Computed values

| Compound | Symmetry | Case | Theory | Result |
|---|---|---|---|---|
| Ti2NiZn5 | I4/mmm | -1% biaxial strain in the (110) plane | r2SCAN meta-GGA | unit cell dimension a 3.881 Å; lattice parameter c 14.64 Å; volumetric mass density 7.253 g/cm³; mean nearest-neighbour distance 2.601 Å; minimum first-shell distance around Zn 2.567 Å; maximum first-shell Zn–neighbour separation r_max 2.841 Å |
| ScO2 | C2/m | +1.2% biaxial strain in the (001) plane | HSE06 hybrid DFT | unit cell dimension a 6.631 Å; cell length b 3.404 Å; lattice parameter c 5.675 Å; volumetric mass density 4.010 g/cm³; mean nearest-neighbour distance 1.874 Å; minimum first-shell distance around O 1.427 Å |